First-principles data

r2SCAN+rVV10 run on monoclinic RhMnCl6 [C2] finished: volume = 22.2 Å³/atom
r²SCAN run on monoclinic V4Hg3ZnO14 [C2] (remark: doubtful) finished: hole mass (harmonic mean over directions) = 3.048 m_e
WC run on tetragonal AgPd2Sr2 [P4/mbm] (remark: doubtful) finished: density of states within about 0.2 eV of the Fermi level = 0.486 states/eV per atom
PET-OMat-S (machine-learned potential) run on Nb4Au [C2/m], (001) surface, 10.8 Å film finished: surface energy = 1.97 J/m2
GGA-PBEsol run on orthorhombic PtZr3N [Cmcm] finished: bulk modulus = 183 GPa
GGA-PBEsol run on tetragonal ZnNi2Mn [I4/mmm] finished: density of states within about 0.2 eV of the Fermi level = 0.488 states/eV per atom, mean Fermi velocity = 4.434 10⁵ m/s, spin polarisation near the Fermi level = 6.22 %, shear modulus (Hill average) = 72.04 GPa, Young's modulus (Hill average) = 189.9 GPa, elastic constant C11 = 244.8 GPa
GGA-PBEsol run on hexagonal Al3In2RhY3 [P-62m] (remark: doubtful) finished: density of states within about 0.2 eV of the Fermi level = 0.417 states/eV per atom
DFT-LDA run on monoclinic TlBeCl3 [C2/m], (001) face, 10.5 Å thick layer finished: ionization potential = 6.99 eV
r²SCAN run on tetragonal ordered YTe0.5Se0.5 [P4mm], Br on the Te site (Br(Te)), on 1 of 8 sublattice sites finished: density of states within about 0.4 eV of the Fermi level = 0.469 states/eV per atom
r²SCAN run on rhombohedral Al6GaP4As3 [R3m], neutral antisite Al on the As sublattice (Al(As)) (site 1 of 3), 42-atom cell, chemical potentials of the pure elements finished: formation energy = 4.22 eV
r²SCAN run on BaRhGe3 [I4mm], (100) surface, 9.0 Å film finished: density of states within about 0.2 eV of the Fermi level = 0.607 states/eV per atom
r²SCAN run on tetragonal Sn4CuTi [P4/mcc], W on the Ti site (W(Ti)), on 1 of 4 sublattice sites finished: lattice constant a = 6.806 Å, lattice constant c = 5.442 Å, mean distance from the doped site to its 10 nearest neighbours = 2.842 Å, change in volume per atom = -0.318 %
r²SCAN run on cubic YB6 [Pm-3m], Sn on the Y site (Sn(Y)), on 1 of 8 sublattice sites finished: substitution energy = 5.01 eV
HSE run on Zr4NiGa [I422], Mn substituting for Ni, 1 in 4 finished: density of states within about 0.4 eV of the Fermi level = 0.788 states/eV per atom, spin polarisation near the Fermi level = 0.41 %, net spin moment of the cell = 1.603 μB, largest spin moment on one atom = 3.684 μB
TM run on trigonal NbS [P-3m1], Sn on the Nb site (Sn(Nb)), on 1 of 18 sublattice sites (remark: doubtful: it includes the strain energy of another functional's geometry) finished: substitution energy = 3.23 eV
GGA-PBEsol run on La2In [Pnma] finished: lattice constant a = 6.920 Å, lattice constant b = 5.526 Å, lattice constant c = 9.766 Å, density = 6.984 g/cm³, mean distance to the nearest neighbour = 3.267 Å, shortest distance between two atoms = 3.210 Å